First-principles data

tetragonal Y<sub>2</sub>GeMoO<sub>8</sub> (I-4) by HSE06+BSE => E<sub>B</sub> of the lowest-lying direct exciton 1.090 eV, lowest dipole-allowed exciton energy 3.078 eV, BSE refractive index at 589 nm 2.130
trigonal MgZn<sub>5</sub>O<sub>6</sub> (P3m1) by GGA-PBEsol => lowest q = 0 optical phonon frequency ν<sub>opt</sub> (minus sign if imaginary) 51.21 1/cm, lattice thermal conductivity (κ<sub>xx</sub> + κ<sub>yy</sub> + κ<sub>zz</sub>)/3 at 300 K 30.21 W/(m·K), basal-plane (⊥ c) lattice thermal conductivity at T = 300 K 34.84 W/(m·K), lattice thermal conductivity (κ<sub>xx</sub> + κ<sub>yy</sub> + κ<sub>zz</sub>)/3 at 300 K with one isotope per element 32.77 W/(m·K)